Calculated properties

scalar-relativistic ωB97M-V gives an isolated pair of neutral Cl and Tc atoms (lowest electronic state found, head-on collision, by centre-of-mass energy) (remark: not checked against measurements) a closest-approach distance at 1000 eV of 0.550 Å and a closest-approach distance at 3000 eV of 0.3768 Å.

HSE06 gives H_i near the Al2O3/4H-SiC(0001) interface (5.2 Å into the 4H-SiC from interface 1, the Si face, (0001), of 4H-SiC against Al2O3, bonded to 1 C + 1 Si at charge +1, bonded to 4 Si at charge -1) (remark: one site in one model; a metastable level; this method missed its lab check) a thermodynamic charge-state transition energy (0/-1) measured from the valence band top of amorphous Al2O3 of 2.62 eV and a CTL (0/-1) depth below the a-Al2O3 CBM of 2.82 eV.

HSE06 + transition-state theory with a kT/h prefactor gives an ordinary Si-Si bond close to the interface of SiO2 with Si0.75Ge0.25(001) coherently strained to Si (1.6 Å into the Si0.75Ge0.25 from interface 1, total charge 0, reaction: Si-Si + H2 → Si-H + H-Si) (remark: one path at one site in one model; the reactants have a lower arrangement; not checked against measurements) a log10 of the forward rate constant (s⁻¹) from the ZPE-corrected barrier at 125 °C of -7.6 and a log10 of the forward rate constant (s⁻¹) from the ZPE-corrected barrier at 400 °C of 1.0.

ωB97M-V/SMD//B3LYP-D4 gives the aqueous reaction of HCl with Si(NHSiH3)2(OH)–NHSiH3 (a molecular model of silicon nitride) to cleave the Si–N linkage (3 further explicit waters, etchant at 1 mol/L, its parts already together, associative path) (remark: this method missed its lab check) a ΔE_elec of the reactant complex vs. separated reactants of -54.9 kJ mol⁻¹, an electronic energy of the Si–Cl bond-forming first transition state with respect to the separated reactants of -28.1 kJ mol⁻¹, an electronic energy of the adduct intermediate relative to the separated reactants of -35.6 kJ mol⁻¹, a ΔE_elec of the Si–N bond-breaking transition state TS2 vs. separated reactants of -18.3 kJ mol⁻¹ and an E_el(product complex) − E_el(separated reactants) of -33.8 kJ mol⁻¹.

a collision-limit estimate on CCSD(T)//PBE0-D3(BJ) with Lindemann falloff gives the gas-phase reaction Al(hfac)Cl2 → Al(CF3C(O)CHCO)Cl2 + CF3 (hfac: hexafluoroacetylacetonate) (remark: not checked against measurements) a lg(k_upper / s⁻¹) at 300 °C, 100 Pa of N2 of -15.6.

LDA gives In-doped wurtzite Al0.75Sc0.25N with In on 2.08% of cation sites (stress-free, one quasi-random Al35Sc12InN48 cell, uniform polarization reversal through the layered hexagonal structure) (remark: the same calculation in r2SCAN+rVV10 missed its lab check; real films switch at far lower fields) a forward intrinsic coercive field (maximum-slope estimate from the switching path) of 14.2 MV/cm and an E_c (intrinsic, max. path slope, backward) of 13.3 MV/cm.

r2SCAN gives an In atom (bonded to 5 O; 2.67 Å from the defect) at interstitial H (charge +1; as a hydroxyl; nearest metals Ga at 2.4 Å, Ga at 2.5 Å, In at 2.7 Å, Ga at 2.8 Å and In at 3.5 Å) in low-density non-crystalline InGaZnO4 (mass density 5.53 g/cm³) (remark: such values missed their lab check, which had only other elements; a learned potential made the glass) a ¹¹⁵In NMR quadrupolar coupling parameter C_Q of 284 MHz and an electric-field-gradient (EFG) asymmetry η of 0.59.

r2SCAN+rVV10//rev-vdW-DF2 predicts that the reaction W(CH3)* → W* + CH3* on Si-terminated tetragonal WSi2(112) (remark: this method puts whole depositions too far uphill) has an energy change of the surface reaction, each species adsorbed on its own of 0.04 eV.

PBE0-D3(BJ)//ωB97X-D3(BJ) predicts that gaseous SOF3 (name: trifluorooxosulfur) (remark: not checked against measurements) has a vertical ionization energy of 11.72 eV, an AIE of 8.79 eV, an electron affinity (vertical) of 2.53 eV and an anion vertical electron detachment energy (VEDE) of 5.14 eV.

r2SCAN-D4 on a saddle from the learned potential OrbMol-v2 gives the gas-phase silylation Rh(cod)Cp + SiH4 → Rh(SiH3)(cod) + CpH (cod: 1,5-cyclooctadiene) (remark: not checked against measurements; DFT didn't confirm this saddle) an electronic energy of the transition state for step 1 of 2 on the singlet pathway relative to the separated reactants of 62.9 kJ mol⁻¹.

r2SCAN gives an O vacancy with Mg in place of Hf beside it near the interface of amorphous HfO2 on amorphous In2O3 (0.0 Å into the amorphous HfO2 from interface 1) (remark: one site in one model; a lower structure may be missing; not checked against measurements) a passivation reaction energy (negative if exothermic) exchanging atoms with hcp Mg and hcp Hf (Fermi level at mid-gap of amorphous In2O3) of 5.65 eV.

r2SCAN with HSE06 band edges predicts that Sc(Ga) in cubic GaAs has an only stable charge state of 0.00 e.